Formula	Space group	Method	Remark	Heat of formation [eV per atom]
BaAgAuF6	C2	r²SCAN+D3(BJ)-ATM	-	-2.18
BeZn4Se4Te	Cm	PET-OMAD-S (machine-learned potential)	-	-0.62
NbPtSi	Pnma	PBEsol	-	-0.87
V6AlZn	Pm-3	r²SCAN+rVV10	doubtful: it includes the strain energy of another functional's geometry	-0.07